Calculated properties

LaIr4B4 (P42/n); r²SCAN; theoretical density 13.39 g/cm^3; decomposition energy ΔE$_d$ (compound minus competing phases) 10 meV per atom; cohesion energy 6.99 eV/atom; total density of states (TDOS) at E$_F$ 0.25 per eV per atom
orthorhombic Ca$_3$Pd$_4$Bi$_8$ intermetallic (Pbam, #55); r²SCAN+rVV10; theoretical density 9.55 g/cm^3; decomposition energy ΔE$_d$ (compound minus competing phases) -15 meV per atom; cohesion energy 3.55 eV/atom; total density of states (TDOS) at E$_F$ 0.37 per eV per atom